Calculations on the band of the bend of OH bonded to Hf (one mode per cell) at the reacting site after the step O-Hf(OMe)3* + H2O → O-Hf(OH)(OMe)2* + MeOH (earlier: Hf(OMe)4 monomer binds at O-H and loses OMe as MeOH) on α-cristobalite SiO<sub>2</sub>(101) with a single-silanol density of 4.9 nm⁻² (slab model with a cell area of 1.6 nm²) with r2SCAN+rVV10 (remark: such values missed their lab check in r2SCAN+rVV10; the product may have lower forms; less sure, as it couples to atoms that were held) yield a harmonic frequency of 741 1/cm.